Computed values

* B2 Mo2 Ta1 (P4/mbm): PET-OMat-S (machine-learned potential) volume 11.9 Å³/atom
* F6 Ir1 Pb1 (R-3): SevenNet-l3i5 (machine-learned potential) (remark: doubtful: it relaxed to a cell whose proportions differ from the given one's by over 8%) volume 18.4 Å³/atom